Simulation summary

When tetragonal La2YGe (P4/mmm) is calculated with DFT-r2SCAN, the ΔH_f is -0.41 eV/atom.

When tetragonal V3WRu2 (P4/mmm) is calculated with DFT-PBEsol, the lowest Γ-point phonon frequency excluding acoustic modes (imaginary reported as negative) is 111.5 1/cm, the phonon-limited in-plane resistivity ρ_ab at 300 K is 55.12 uOhm cm, the phonon contribution to the c-axis resistivity at 300 K is 58.05 uOhm cm, the electron-phonon coupling constant λ is 1.040 and the conduction-electron mean free path at 300 K is 3.445 nm.

We ran PET-MAD-S 1.6 (machine-learned potential) on trigonal AlSiO3 (P-31m) and found that its lowest Γ-point phonon frequency excluding acoustic modes (imaginary reported as negative) is 271.0 1/cm, its Tr(κ_L)/3 at 300 K is 51.22 W/mK, its κ_L perpendicular to c at 300 K is 57.55 W/mK, its κ_L along the c axis at 300 K is 38.55 W/mK and its directionally averaged lattice thermal conductivity at 300 K without isotope scattering is 51.50 W/mK.

When HfSnS2Se2 (C2/m) is calculated with r²SCAN+rVV10, the ΔH_f is -1.07 eV/atom.